crystal; space group; method; remark; magnetic moment per atom [μB per atom]
Cu2Au2TiO4; P21/m, monoclinic; r2SCAN+U; -; 0.0
Pb2ReTcO6; Imma; r2SCAN meta-GGA; the magnetic order is undecided; 0.0
Mg2O(CN2); P-4m2; r2SCAN+rVV10; -; 0.0
Bi4Se5; R-3m, rhombohedral; r2SCAN+rVV10; -; 0.0
MgZn2Be2Te5; Pc, monoclinic; r2SCAN+rVV10; -; 0.0
GaSnTaS5; P-3, trigonal; r2SCAN+rVV10; -; 0.0
ZnHfWO6; Pbcn; r2SCANh; -; 0.0
Pb2MnO4; P-421c, tetragonal; r2SCAN+U; -; 0.0
ScMnInBi3; P-3m1, trigonal; r2SCAN+rVV10; -; 0.0
Mg2CdBi2; P-4m2, tetragonal; r2SCAN meta-GGA; -; 0.0
Pt2Au2ZrO5; P21/m, monoclinic; r2SCAN meta-GGA; -; 0.0
Tl2Cd3Te4; P-4m2, tetragonal; r2SCAN+rVV10; -; 0.0